Simulation summary

Compound, Symmetry, Method, Surface energy [J/m²]
CsHgSbSe3 (1 1 0), No. 36, r2SCAN+rVV10, 0.29